First-principles data

Within an independent-particle absorption spectrum (r2SCAN+rVV10, shifted to HSE06's gap), ordered GaSe0.25S0.75 (space group R3m, No. 160) is found to have a birefringence (λ = 589 nm) of 0.043, a refractive index at 589 nm of 2.69 and a calculated absorption onset offset E_onset − Eg of 0.22 eV. F23Hg6K3Sn4 (space group C2/m, No. 12) was studied in an independent-particle absorption spectrum (r2SCAN, shifted to HSE06's gap), where its birefringence (λ = 589 nm) equals 0.558, its refractive index at 589 nm equals 1.85 and its calculated absorption onset offset E_onset − Eg equals 0.14 eV. Within an independent-particle absorption spectrum (r2SCAN, shifted to HSE06's gap), AgS2Y (space group Pnma, No. 62) is found to have a birefringence (λ = 589 nm) of 0.095, a refractive index at 589 nm of 2.61 and a calculated absorption onset offset E_onset − Eg of 0.15 eV. Within an independent-particle absorption spectrum (r2SCAN+rVV10, shifted to HSE06's gap), Cd2Cl2S4W (space group C222, No. 21) is found to have a birefringence (λ = 589 nm) of 0.190, a refractive index at 589 nm of 2.53 and a calculated absorption onset offset E_onset − Eg of 0.56 eV. Within an independent-particle absorption spectrum (r2SCAN+rVV10, shifted to HSE06's gap), Rb3PdC2F (space group P4/mmm) is found to have a birefringence (λ = 589 nm) of 1.842 and a calculated absorption onset offset E_onset − Eg of 0.25 eV. Within an independent-particle absorption spectrum (r2SCAN, shifted to HSE06's gap), As2MgO16Ti5 (space group Cmmm, No. 65) is found to have a birefringence (λ = 589 nm) of 0.220, a refractive index at 589 nm of 2.35 and a calculated absorption onset offset E_onset − Eg of 0.57 eV. Within an independent-particle absorption spectrum (r2SCAN+rVV10, shifted to HSE06's gap), Mo3S4Se2 (space group Amm2, No. 38) is found to have a birefringence (λ = 589 nm) of 1.949, a refractive index at 589 nm of 4.29 and a calculated absorption onset offset E_onset − Eg of 0.26 eV. AuI3K (space group C2/m, No. 12) was studied in an independent-particle absorption spectrum (r2SCAN+rVV10, shifted to HSE06's gap) (remark: on HSE06's gap), where its birefringence (λ = 589 nm) equals 0.479 and its refractive index at 589 nm equals 1.85. ScGa2Cl4F (space group P4/mmm) was studied in an independent-particle absorption spectrum (r2SCAN+rVV10, shifted to HSE06's gap), where its birefringence (λ = 589 nm) equals 0.036, its refractive index at 589 nm equals 2.10 and its calculated absorption onset offset E_onset − Eg equals 0.12 eV. Within an independent-particle absorption spectrum (r2SCAN+rVV10, shifted to HSE06's gap), Cl5Cs2S (space group P4/mmm, No. 123) is found to have a birefringence (λ = 589 nm) of 2.856, a refractive index at 589 nm of 3.19 and a calculated absorption onset offset E_onset − Eg of 0.33 eV. Within an independent-particle absorption spectrum (r2SCAN, shifted to HSE06's gap), As2CaO8Sn (space group C2/m, No. 12) is found to have a birefringence (λ = 589 nm) of 0.059, a refractive index at 589 nm of 1.78 and a calculated absorption onset offset E_onset − Eg of 0.53 eV. AgCaFTe (space group P4/nmm, No. 129) was studied in an independent-particle absorption spectrum (r2SCAN+rVV10, shifted to HSE06's gap), where its birefringence (λ = 589 nm) equals 0.032, its refractive index at 589 nm equals 2.80 and its calculated absorption onset offset E_onset − Eg equals 0.04 eV. CuLi2NbS4 (space group P31, No. 144) was studied in an independent-particle absorption spectrum (r2SCAN, shifted to HSE06's gap), where its birefringence (λ = 589 nm) equals 0.026, its refractive index at 589 nm equals 2.24 and its calculated absorption onset offset E_onset − Eg equals 0.20 eV. Within an independent-particle absorption spectrum (r2SCAN, shifted to HSE06's gap), AgMoO2(AsO4) (space group Pnma) is found to have a birefringence (λ = 589 nm) of 0.210, a refractive index at 589 nm of 2.12 and a calculated absorption onset offset E_onset − Eg of 0.21 eV. Within an independent-particle absorption spectrum (r2SCAN+rVV10, shifted to HSE06's gap), CaGe2S5 (space group Fd-3m, No. 227) is found to have a birefringence (λ = 589 nm) of 0.000. AsB3Se6 (space group P31m, No. 157) was studied in an independent-particle absorption spectrum (r2SCAN, shifted to HSE06's gap), where its birefringence (λ = 589 nm) equals 0.580, its refractive index at 589 nm equals 3.06 and its calculated absorption onset offset E_onset − Eg equals 0.43 eV.